First-principles data

DFT (r2SCAN) predicts that Ba<sub>3</sub>Ca<sub>2</sub>S<sub>6</sub>Sn (space group C2) has an electron effective mass m* of 0.49 mₑ.

DFT (r2SCAN) gives GaVO4 (space group Cmcm) (remark: doubtful) an electron effective mass m* of 3.37 mₑ.